{"formula": "the gas-phase dissociation ZrOCl → ZrCl + O", "xc": "ωB97M-V//ωB97X-D3(BJ)", "remark": "not checked against measurements; a ground state's spin is unsure", "bond cleavage energy at 0 K [eV]": 7.78}
{"formula": "gas-phase dissociation TaCl4(NEt2) → TaCl4 + NEt2", "xc": "B2GP-PLYP-D3(BJ)//ωB97X-D3(BJ)", "remark": "not checked against measurements", "bond cleavage energy at 0 K [eV]": 3.56}
{"formula": "removal of one bromine atom from an isolated SnClBr2 molecule to leave SnClBr", "xc": "PBE0-D3(BJ)//ωB97X-D3(BJ)", "remark": "not checked against measurements", "bond cleavage energy at 0 K [eV]": 1.49}
{"formula": "gas-phase dissociation MoO2Cl2(SMe2) → MoOCl2(SMe2) + O", "xc": "B2GP-PLYP-D3(BJ)//ωB97X-D3(BJ)", "remark": "not checked against measurements; a ground state's spin is unsure", "bond cleavage energy at 0 K [eV]": 5.86}